B11 Pd1 Si4 [P1], middle dopant–dopant configuration
functional: DFT (PBEsol)
remark: doubtful: the reference from which the result counts may be unsound
energy change ΔE on forming the pair from isolated defects: -2.454 eV

α-arsenic telluride [C2/m], Ca_Te defect (site 2 of 3), 1 in every 18 substituted
functional: rVV10
lattice parameter a: 14.41 Å
lattice parameter b: 4.075 Å
c-axis length: 10.36 Å
average nearest-neighbor distance at the 5-coordinate dopant site: 3.180 Å
change in average atomic volume: -1.082 %

Ba1 Cu2 Rh1, (11-20)-oriented slab, ~8 Å thick, indexed on the ordered crystal's axes, outermost Cu replaced by Pd
functional: DFT (PBEsol)
calculated VBM–CBM gap: 0.00 eV

Ba3 Bi1 O1 [Pm-3m], Ge_Bi defect, 1 in every 8 substituted
functional: vdW-DF3-opt2
remark: doubtful
DOS near E_F (about ±0.4 eV): 0.595 states/eV per atom

TaSn2 [I4/mcm], Al substituting for Sn, 1 in 16
functional: HSE06 hybrid DFT
DOS near E_F (about ±0.4 eV): 0.392 states/eV per atom

CaRu6P4 [P-6m2], O substituting for P (9-fold site), 1 in 12
functional: r2SCAN+rVV10
substitutional energy: 4.17 eV

Y4Al3Zn3 [Amm2]
functional: r2SCAN meta-GGA
volumetric mass density: 4.792 g/cm^3
average distance from each atom to its closest neighbor: 2.788 Å
lattice parameter a: 4.422 Å
lattice parameter b: 3.671 Å
c-axis length: 27.01 Å
average bond length from Al to its 2 closest atoms: 2.584 Å

ordered Sn0.75Si0.25O2 [P-4m2]
functional: HSE06 hybrid DFT
calculated VBM–CBM gap: 4.12 eV

Co12 Mo2 Ta1 Ti1 [P-6m2], Ta_Mo^{0} defect, 48-atom cell, μ_i = μ_i(pure element)
functional: r2SCAN+SOC
remark: doubtful: it includes the strain energy of another functional's geometry
defect formation enthalpy ΔH_f: -0.81 eV

Au3 Mn1, (100)-oriented slab, around 8 angstroms thick, outermost gold swapped out for palladium
functional: HSE12s
calculated VBM–CBM gap: 0.00 eV

Ni8CuAg5 [Amm2]
functional: r2SCAN meta-GGA
ΔE_f: 0.20 eV atom⁻¹

Ca1 Ge1 Mg1 [Pnma], (100)-oriented surface, 14.8 Å thin film
functional: r2SCAN meta-GGA
specific surface energy: 0.89 J m⁻²